First-principles data

LiAc3Ru2O9 (P-3m1) was studied in DFT (r2SCAN), where its magnetisation equals 0.25 T and its spin polarisation at Fermi level equals -100 %.

K3SrPu2O9 (Cm) was studied in r2SCAN+U, where its magnetisation equals 0.048 T.

Within DFT (r2SCAN), Cr2Ru5Ir (Amm2) is found to have a magnetisation of 0.18 T and a spin polarisation at Fermi level of 10 %.

Within DFT (r2SCAN), ScAm3O6 (R-3) is found to have a magnetisation of 1.37 T.

MnRu (Pm-3m) was studied in DFT (r2SCAN), where its magnetisation equals 1.37 T and its spin polarisation at Fermi level equals 62 %.

Within DFT (r2SCAN), Sc6Rh2Pd (Fmmm) is found to have a magnetisation of 0.22 T and a spin polarisation at Fermi level of 28 %.

Within DFT (r2SCAN), SrEuAl3O7 (Cmm2) is found to have a magnetisation of 0.44 T.

Within r2SCAN+U, WO(PO4) (P2_12_12_1) is found to have a magnetisation of 0.12 T.

Within DFT (r2SCAN), Cs3K2PuF9 (P-3m1) is found to have a magnetisation of 0.14 T.

Within DFT (r2SCAN), V2Ni (P4_2/mnm) is found to have a magnetisation of 0.11 T and a spin polarisation at Fermi level of -2 %.

Rb6NbI12 (R-3) was studied in r2SCAN+rVV10, where its magnetisation equals 0.011 T and its spin polarisation at Fermi level equals -100 %.

CrBrCl2 (C2/m) was studied in r2SCAN+U+rVV10, where its magnetisation equals 0.37 T.

Within r2SCAN+rVV10, Na3TcBr8 (C222) is found to have a magnetisation of 0.093 T and a spin polarisation at Fermi level of 37 %.

Y6CuBi2 (P-62m) was studied in r2SCAN+rVV10, where its magnetisation equals 0.25 T and its spin polarisation at Fermi level equals 37 %.

C4H12CuN10O2 (P2_1/c) was studied in r2SCAN+rVV10, where its magnetisation equals 0.046 T.

Fe2Ni9Zn (P4/mmm) was studied in DFT (r2SCAN), where its magnetisation equals 1.05 T and its spin polarisation at Fermi level equals -35 %.

Within r2SCAN+U, NaMo(SO4)2 (P-3) is found to have a magnetisation of 0.23 T.

K3Na2HgF9 (P-3m1) was studied in DFT (r2SCAN), where its magnetisation equals 0.095 T.

Within DFT (r2SCAN), MnNi9In2 (P4/mmm) is found to have a magnetisation of 0.59 T and a spin polarisation at Fermi level of -34 %.

Co3Rh2 (I4/mmm) was studied in DFT (r2SCAN), where its magnetisation equals 1.52 T and its spin polarisation at Fermi level equals -56 %.

Within DFT (r2SCAN), Fe6CoNi (R-3m) is found to have a magnetisation of 2.41 T and a spin polarisation at Fermi level of 13 %.

Within r2SCAN+U, CrWMoO6 (P-31c) is found to have a magnetisation of 0.70 T.

Within r2SCAN+U, TlCuGaF6 (C2) is found to have a magnetisation of 0.080 T.

Within r2SCAN+rVV10, La5Sb2Te2 (Cmce) is found to have a magnetisation of 0.039 T and a spin polarisation at Fermi level of -27 %.